First-principles data

Calculations on H bound to the Si vacancy in C2SiTi3 (P6_3/mmc, no. 194) (H coordinated by 3 Ti) with DFT (r2SCAN) (remark: rough, from a coarse k-mesh) yield a defect relaxation volume of 0.6 Å3.

With hybrid DFT (HSE06), we obtain for the Al_Y-Al_Y associate in bixbyite O3Y2 (minimum-energy configuration at every charge state) (remark: not checked against measurements) a relaxation volume in charge state 0 of -25.3 Å3, a biaxial strain coefficient of the defect formation energy ((001) plane, tensile positive), lowest value over all orientations, charge state 0 of 180 meV/%, a largest (most positive or least negative) strain derivative of the formation energy among defect orientations, (001) biaxial tension, q = 0 of 337 meV/%, a lowest slope of formation energy vs. tensile strain among defect orientations, uniaxial stress along [110], charge 0 of 33 meV/% and a highest slope of formation energy vs. tensile strain among defect orientations, uniaxial stress along [110], charge 0 of 192 meV/%.

With DFT (r2SCAN), we obtain for Cl bound to the Si vacancy in IrSi (Pnma, no. 62) (Cl coordinated by 6 Ir and 2 Si) (remark: rough, from a coarse k-mesh) a defect relaxation volume of 6.0 Å3.

With hybrid DFT (HSE06), we obtain for In on Ga's site next to interstitial H in wurtzite GaN (P63mc) (in its lowest form at each charge) (remark: not checked against measurements) a relaxation volume for q = +1, E_F at the VBM of 10.5 Å3, a V_rel (q = +1, E_F = CBM) of 16.6 Å3, a strain derivative of the defect formation energy, dE_f/dε, for biaxial tension in the (001) plane, q = +1, E_F at the VBM of -208 meV/%, a strain derivative of the defect formation energy for uniaxial stress along [100] (tensile strain positive), charge state +1, E_F at the VBM, minimum over defect orientations of -102 meV/% and an upper limit over orientations of the formation energy vs. tensile strain slope, uniaxial stress along [100], charge +1, Fermi energy at the valence band edge of -55 meV/%.

Calculations on Cu_Zn in SeZn (minimum-energy configuration at every charge state) with DFT (r2SCAN) (remark: not checked against measurements) yield a relaxation volume in charge state 0 of -4.2 Å3, a biaxial strain coefficient of the defect formation energy ((001) plane, tensile positive), lowest value over all orientations, charge state 0 of -29 meV/%, a largest (most positive or least negative) strain derivative of the formation energy among defect orientations, (001) biaxial tension, q = 0 of 36 meV/%, a lowest slope of formation energy vs. tensile strain among defect orientations, uniaxial stress along [110], charge 0 of -15 meV/% and a highest slope of formation energy vs. tensile strain among defect orientations, uniaxial stress along [110], charge 0 of 18 meV/%.

With HSEsol, we obtain for the Sn_Hf-Sn_Hf associate in monoclinic HfO2 (P2_1/c, no. 14) (minimum-energy configuration at every charge state) (remark: not checked against measurements) a relaxation volume for q = -2, E_F at the VBM of 19.2 Å3, a V_rel (q = -2, E_F = CBM) of 15.6 Å3, a strain derivative of the defect formation energy, dE_f/dε, for biaxial tension in the (001) plane, q = -2, E_F at the VBM of -243 meV/% and a linear coefficient of E_f(ε) for uniaxial stress in the [100] direction, ε > 0 in tension, charge state -2, ε_F at the VBM of -199 meV/%.

With hybrid DFT (HSE06), we obtain for Mg on In's site next to a vacancy of P in zinc-blende InP (F-43m) (in its lowest form at each charge) a relaxation volume for q = +2, E_F at the VBM of 22.2 Å3, a V_rel (q = +2, E_F = CBM) of 50.6 Å3, a strain derivative of the defect formation energy, dE_f/dε, for biaxial tension in the (001) plane, q = +2, E_F at the VBM of -89 meV/%, a strain derivative of the defect formation energy for uniaxial stress along [110] (tensile strain positive), charge state +2, E_F at the VBM, minimum over defect orientations of -52 meV/% and an upper limit over orientations of the formation energy vs. tensile strain slope, uniaxial stress along [110], charge +2, Fermi energy at the valence band edge of -37 meV/%.

With DFT (PBEsol), we obtain for Hf on Fe's site in bcc Fe (Im-3m) (remark: the same calculation in RPBE missed its lab check) a defect relaxation volume of 9.1 Å3, a dE_f/dε for biaxial strain in the (110) plane, tension positive of -159 meV/% and a ∂E_form/∂ε for [100] uniaxial loading with free lateral relaxation, tensile strain positive of -39 meV/%.